DFT results

Crystal; Symmetry; System; Method; Remark; Result
Ga3IrY3; Cmcm, orthorhombic; gap: HSE06, wavelength: 365, period: 100, width: 30, height: 150; Meep, on r2SCAN; -; "wire-grid extinction ratio at 365 nm 19.6 dB; wire-grid transmittance at 365 nm 65 %"
InZnGeAs3; I-42d, tetragonal; gap: own, wavelength: 365, period: 100, width: 30, height: 150; Meep, on r2SCAN with the gap of VASP's r2SCAN; -; "wire-grid extinction ratio at 365 nm 32.1 dB; wire-grid transmittance at 365 nm 63 %"
Cu3Zr3Te8; R-3m; -; Meep, on r2SCAN; -; "wire-grid extinction ratio at 365 nm 16.9 dB; wire-grid transmittance at 365 nm 71 %"
ZrYN2; R-3m, rhombohedral; -; Meep, on r2SCAN; -; "wire-grid extinction ratio at 365 nm 6.8 dB; wire-grid transmittance at 365 nm 79 %"
1T-TiTe2; -; -; Meep, on r2SCAN+rVV10; -; "wire-grid extinction ratio at 365 nm 28.1 dB; wire-grid transmittance at 365 nm 65 %"
Sc4BiTe3; I4/mmm, tetragonal; -; Meep, on r2SCAN+rVV10; -; "wire-grid extinction ratio at 365 nm 19.5 dB; wire-grid transmittance at 365 nm 68 %"
Fe5B2; C2/c, monoclinic; gap: HSE06, wavelength: 365, period: 100, width: 30, height: 150; Meep, on r2SCAN; -; "wire-grid extinction ratio at 365 nm 28.2 dB; wire-grid transmittance at 365 nm 66 %"
Ba3Mg4Sn4; Immm; -; Meep, on r2SCAN; -; "wire-grid extinction ratio at 365 nm 26.9 dB; wire-grid transmittance at 365 nm 68 %"
ZrSc8N6; R-3, rhombohedral; gap: HSE06, wavelength: 365, period: 100, width: 30, height: 150; an index that was given by hand; with an index that was given by hand; "wire-grid extinction ratio at 365 nm 8.1 dB; wire-grid transmittance at 365 nm 82 %; film's refractive index n at 365 nm 2.88; film's extinction coefficient k at 365 nm 0.55"
Lu2In; P63/mmc; -; Meep, on r2SCAN; -; "wire-grid extinction ratio at 365 nm 24.7 dB; wire-grid transmittance at 365 nm 65 %"
ZnEr2Ge4; Amm2, orthorhombic; -; Meep, on r2SCAN; -; "wire-grid extinction ratio at 365 nm 34.0 dB; wire-grid transmittance at 365 nm 66 %"
MgPt7Ge2; I4/mmm; -; Meep, on r2SCAN; -; "wire-grid extinction ratio at 365 nm 25.9 dB; wire-grid transmittance at 365 nm 67 %"